Q: What does PBEsol give for polar orthorhombic (Pca2_1) HfO₂, Mo on 6.25% of cation sites, compensating cation vacancies on 3.12% of cation sites (stress-free, one quasi-random Hf29Mo2O64 cell, uniform polarization reversal with the polar and spacer layers swapping roles) (remark: not checked against measurements)?
A: The energy of the reversed state relative to the start, with the dopants left in place is 7.4 meV per formula unit and the spontaneous polarization (half the charge switched along c) is 56.5 μC/cm².

Q: What does LAK on r2SCAN geometries give for a Zn atom (bonded to 4 O; 3.51 Å from the defect) at interstitial H (charge -1; as a hydroxyl; nearest metals Ga at 2.3 Å, Zn at 2.4 Å, Zn at 2.5 Å, Zn at 2.5 Å and In at 3.1 Å) in amorphous In-Ga-Zn-O (In:Ga:Zn = 1:1:2) (remark: such values missed their lab check; a learned potential made the glass; it may ionize in a larger cell; metals trap two of the electrons, and in HSE06 such forms are almost never as stable as charge +1)?
A: The quadrupole coupling C_Q of ⁶⁷Zn is 14.8 MHz.

Task: estimate the r2SCAN result for O trapped at a vacancy in Zr in P63/mmc (O next to 5 Zr) (remark: not checked against measurements; a site further from the vacancy may bind it more).
Answer: binding energy of interstitial O to the vacancy (positive if they attract, without zero-point energy) -0.01 eV and binding energy of interstitial O to the vacancy (positive if they attract, with zero-point energy) -0.01 eV

Task: estimate the HISS + transition-state theory with r2SCAN prefactors result for oxygen vacancy in 1:3:6 amorphous In-Ga-Zn oxide (In:Ga:Zn cation ratio) (154-atom sample no. 8) (remark: a learned potential made the glass; not checked against measurements).
Answer: activation energy of the defect's diffusivity (charge +2, 100 to 400 °C) 1.15 eV and log10 of the diffusivity's Arrhenius prefactor in cm²/s (charge +2, 100 to 400 °C) -1.4

Task: estimate the LAK on r2SCAN geometries result for an O atom (bonded to 3 Ga at 1.83 to 1.90 Å) (the lower in coupling of 2 such) in amorphous Ga₂O₃ (a-Ga₂O₃) (defect-free, quenched sample 4) (remark: such values missed their lab check; a learned potential made the glass).
Answer: quadrupole coupling C_Q of ¹⁷O 4.60 MHz

Task: estimate the LDA result for wz-GaN with a cation-site Gd concentration of 41.7% (stress-free, one quasi-random Ga28Gd20N48 cell) (remark: not checked against measurements).
Answer: lattice constant a 3.432 Å and lattice constant c 5.342 Å

Q: What does rev-vdW-DF2 give for SiBr3CH3 adsorbed on Mo/Si-terminated tetragonal MoSi2(110)?
A: The shortest bond from adsorbate Si to surface Si is 2.47 Å, the shortest bond from adsorbate Br to surface Mo is 2.69 Å, the C-H bond length within the adsorbate is 1.10 Å, the C-Si bond length within the adsorbate is 1.89 Å and the longest Si-Br bond length within the adsorbate is 2.54 Å.

Q: What does r2SCAN give for CsCl-type TiRh (remark: not checked against measurements; the lattice has imaginary phonons at 295 K in one or more functionals)?
A: The ballistic conductance per area (across the (001) plane) is 1.38 ×10¹⁵ S/m², the ballistic conductance per area (across the (110) plane) is 1.40 ×10¹⁵ S/m², the ballistic conductance per area (across the (111) plane) is 1.42 ×10¹⁵ S/m² and the ballistic conductance per area (mean over all planes) is 1.40 ×10¹⁵ S/m².

Q: What does RPBE//rev-vdW-DF2 give for CH₂CHCH/IrSi(011), Si-terminated, axes b < a < c (remark: the same calculation in rev-vdW-DF2 missed its lab check)?
A: The formation energy (against CH4(g) and H2(g)) is 3.40 eV.

Task: estimate the B2GP-PLYP-D3(BJ)//ωB97X-D3(BJ) result for the LuH₂⁺ + H + 2e⁻ channel in electron ionization of gaseous LuH₃ (remark: not checked against measurements).
Answer: thermochemical threshold energy at 0 K 9.35 eV

Q: What does r2SCAN give for Zr on Hf's site next to interstitial H in monoclinic HfO2 in P21/c (net spin 1 μB at charge 0 and 0 μB at charge -1, in a metastable form at charge 0) (remark: one charge is never the lowest (negative U); such barriers missed their lab check, and real ones can be far lower)?
A: The classical capture barrier from the configuration-coordinate curves (electron capture at charge 0) is 0.10 eV and the Marcus capture barrier (electron capture at charge 0) is 0.14 eV.

Q: What does RPBE give for Zr2Ag in I4/mmm?
A: The lattice constant a is 3.282 Å and the lattice constant c is 12.290 Å.
When Zr2Ag (I4/mmm) is measured, a = 3.246, c = 12.004 Å (MoSi2 type).